DFT results

Q: What does PBE+D3(BJ) give for rhombohedral WSTe in R3m, No. 160 (at p = 1 GPa)?
A: The a-axis lattice constant is 3.316 Å, the c-axis lattice parameter is 19.10 Å, the ρ_calc is 9.408 g/cm^3, the mean distance to the closest neighbouring atom is 2.519 Å, the minimum first-shell distance around Te is 2.714 Å and the largest Te–ligand distance in the first coordination shell is 2.714 Å.

Q: What does rVV10 give for trigonal SnPBr in P3m1, No. 156 (remark: doubtful: the cell is unstable against strain in DFT)?
A: The elastic stiffness coefficient c11 is 36.88 GPa, the elastic stiffness coefficient c12 is 68.51 GPa, the elastic stiffness coefficient c13 is 18.24 GPa, the elastic stiffness coefficient c33 is 33.07 GPa and the elastic stiffness coefficient c44 is -21.23 GPa.

Q: What does LDA give for tetragonal SrAl₂ZrO₆ in I-42m, No. 121 (at p = 5 GPa)?
A: The harmonic average of the effective mass of holes over crystal directions is 0.968 m_e.

Task: estimate the PBE result for monoclinic Mn₂AlSb in P2₁, No. 4 ((100) plane strained biaxially by -0.8%).
Answer: volume 15.1 Å³/atom

Q: What does PBEsol give for orthorhombic HfVSi₄ in Amm2, No. 38?
A: The volume is 14.5 Å³/atom.

Task: estimate the rev-vdW-DF2 result for trigonal TiSn₃S₇Se in P3m1, No. 156 (-1.5% uniaxial deformation along [11-20]).
Answer: c-axis lattice parameter 23.70 Å, ρ_calc 4.362 g/cm^3, mean distance to the closest neighbouring atom 2.543 Å, minimum first-shell distance around Ti 2.420 Å, largest Ti–ligand distance in the first coordination shell 2.573 Å and mean transverse normal strain 0.431 %

Q: What does PBE0 give for orthorhombic InAl₃Sb₂As₂ in Amm2, No. 38?
A: The calculated bandgap energy is 1.67 eV.

Task: estimate the HSE06@PBE result for tetragonal Pb₂MgMoO₆ in I4/m, No. 87 ((001) plane strained biaxially by -2%).
Answer: calculated min. direct gap 3.551 eV